DFT results

Within DFT-PBE, Li_Hg in HgZnC2O6 (space group R-3) (substitution level 1/4) is found to have a ΔE_sub of -2.33 eV.

Within MACE-MPA-0 (machine-learned potential), P_O in sinoite (Si2N2O) (substitution level 1/6) is found to have a ΔE_sub of 6.32 eV.

Within DFT (LDA), Ga substituting for Cr in rutile CrO2 (space group P42/mnm) (1 in 8) (remark: doubtful: it includes the strain energy of another functional's geometry) is found to have a ΔE_sub of 1.49 eV.

Ge substituting for P in chalcopyrite NaPN2 (space group I-42d) (1 in 8) was studied in DFT-PBEsol, where its ΔE_sub equals 3.50 eV.

Ba_La (6-fold site) in La3Ag4Sn4 (space group C2/m) (substitution level 1/9) was studied in MACE-MPA-0 (machine-learned potential), where its ΔE_sub equals 0.65 eV.

Within DFT-r2SCAN, Zr_Hf (6-fold site) in Hf2S2SeTe (space group P3m1) (substitution level 1/8) (remark: doubtful: it includes the strain energy of another functional's geometry) is found to have a ΔE_sub of -0.06 eV.

Within PBEsol+D3(BJ), Zn_Al in Ga3AlSb2As2 (space group P-4m2) (substitution level 1/4) (remark: doubtful: it includes the strain energy of another functional's geometry) is found to have a ΔE_sub of 0.71 eV.

Within DFT-r2SCAN, Na_Rb in rocksalt RbH (space group Fm-3m) (substitution level 1/27) (remark: doubtful) is found to have a ΔE_sub of 0.40 eV.

N_O (site 2 of 5) in B-type Sc2O3 (space group C2/m) (substitution level 1/18) was studied in DFT (LDA) (remark: doubtful: it includes the strain energy of another functional's geometry), where its ΔE_sub equals 5.39 eV.

Within r2SCAN+rVV10, O_N (site 2 of 2) in BN (space group P-6m2) (substitution level 1/18) (remark: doubtful: it includes the strain energy of another functional's geometry) is found to have a ΔE_sub of 1.80 eV.

Nb_Ge in Zn2HfGeO6 (space group R3) (substitution level 1/4) was studied in DFT-PBE (remark: doubtful: it includes the strain energy of another functional's geometry), where its ΔE_sub equals -2.03 eV.

Cd_Na in Na2CaOF2 (space group P4/mmm) (substitution level 1/8) was studied in PW91, where its ΔE_sub equals 2.44 eV.

Within DFT-PBE, N_O in Cu2O (space group Pn-3m) (substitution level 1/8) (remark: doubtful) is found to have a ΔE_sub of 2.50 eV.

Within DFT-r2SCAN, Pb substituting for Ga (site 1 of 3) in GaBN2 (space group P3m1) (1 in 12) is found to have a ΔE_sub of 6.55 eV.

Within PET-OMat-S (machine-learned potential), Zn_Ga in ScInGa2O6 (space group P-3m1) (substitution level 1/6) is found to have a ΔE_sub of 2.36 eV.

Within DFT-PBEsol, Si_C in HfZr2CN2 (space group P-3m1) (substitution level 1/4) is found to have a ΔE_sub of 3.58 eV.

Within DFT (LDA), Hf substituting for In in InGa2AsSb2 (space group I-4m2) (1 in 5) (remark: doubtful: it includes the strain energy of another functional's geometry) is found to have a ΔE_sub of 1.12 eV.

Within vdW-DF-cx, Ag substituting for Ir in SrIr2 (space group Fd-3m) (1 in 16) (remark: doubtful: it includes the strain energy of another functional's geometry) is found to have a ΔE_sub of -0.08 eV.

Within DFT-PBEsol, As substituting for Se in Pb3SSe2 (space group I4/mmm) (1 in 10) is found to have a ΔE_sub of 1.60 eV.

Within DFT-r2SCAN, Al_Si (site 2 of 2) in MoSiC2 (space group P3m1) (substitution level 1/8) is found to have a ΔE_sub of 0.47 eV.

Within DFT (LDA), Sn_Ga in CdInGaSe4 (space group I-4) (substitution level 1/5) (remark: doubtful: it includes the strain energy of another functional's geometry) is found to have a ΔE_sub of 1.47 eV.

Within SevenNet-l3i5 (machine-learned potential), B substituting for S in Pb2TeS (space group R-3m) (1 in 7) is found to have a ΔE_sub of 4.49 eV.

Within PBE+D3(BJ), Sn_Al in LiAlS2 (space group P3m1) (substitution level 1/9) (remark: doubtful: it includes the strain energy of another functional's geometry) is found to have a ΔE_sub of 2.31 eV.

In_Sn (next to 4 Ge) in Sn2GeSi (space group P3m1) (substitution level 1/16) was studied in SevenNet-l3i5 (machine-learned potential), where its ΔE_sub equals 0.33 eV.

Within PET-MAD-S 1.6 (machine-learned potential), Se substituting for Cl (site 3 of 3) in Cu4Cl3Br (space group P3m1) (1 in 12) is found to have a ΔE_sub of 0.75 eV.

Cl_S (next to 3 Mg and 1 Zn) in Mg2CdZnS4 (space group R3m) (substitution level 1/16) was studied in PET-OMat-S (machine-learned potential), where its ΔE_sub equals 0.18 eV.

P substituting for O (site 2 of 6) in MgZn5O6 (space group P3m1) (1 in 18) was studied in SevenNet-l3i5 (machine-learned potential), where its ΔE_sub equals 3.97 eV.

Pt_Ni in CoNiGeSi3 (space group R3m) (substitution level 1/4) was studied in PET-OMat-S (machine-learned potential), where its ΔE_sub equals -0.14 eV.

Within SevenNet-0 (machine-learned potential), Cd_Pd in Pd (substitution level 1/27) is found to have a ΔE_sub of -0.85 eV.

Cs substituting for Rb in RbZn4As3 (space group P4/mmm) (1 in 4) was studied in TPSS (remark: doubtful: it includes the strain energy of another functional's geometry), where its ΔE_sub equals -0.08 eV.

Within DFT-PBE, Sc_La in KLaHf2O6 (space group I-42m) (substitution level 1/4) (remark: doubtful: it includes the strain energy of another functional's geometry) is found to have a ΔE_sub of 1.00 eV.

Pb_Li in LiCl (space group R-3m) (+1% (111) epitaxial strain, dopant fraction 1/16) was studied in optB86b-vdW (remark: doubtful: it includes the strain energy of another functional's geometry), where its ΔE_sub equals 5.29 eV.